PET-OMAD-S (machine-learned potential) gives NaAgZnSnS4 [I-4] (+2% biaxial strain in the (100) plane) a V/N of 23 Å³ per atom. SevenNet-l3i5 (machine-learned potential) gives MgHg2Zn3Te6 [P3m1] (-3.6% isotropic strain within the (10-10) plane) a V/N of 32 Å³ per atom. LDA predicts that PbCd2SnTe4 [Pmmm] has a V/N of 29 Å³ per atom. r2SCAN gives Y2Co2CSn2 [C2/m] a V/N of 19 Å³ per atom.